Calculated properties

Crystal	Symmetry	Method	Conduction-band density of states effective mass [m₀]	Hole DOS mass [m₀]	Smallest vertical gap to the next band up among states near the conduction band edge [eV]	m*e along the lightest axis [m₀]	Maximum directional electron effective mass [m₀]	Absolute CBM offset between spin channels [eV]
Ag1 Al1 Cd2 Se4	I4̄2m	r²SCAN+rVV10	0.13	2.64	1.77	0.14	0.14	0.00
Ca1 O9 Sr2 Ti3	P4/mmm	r²SCAN+rVV10	2.12	5.13	0.00	0.66	0.72	0.00
Co1 H6 Nd1	R3̄m	r²SCAN+rVV10	2.22	22.86	2.67	0.65	0.69	0.00
Na2 P2 Ti1	Ibam	r2SCAN meta-GGA	2.52	1.71	0.08	1.34	3.33	0.00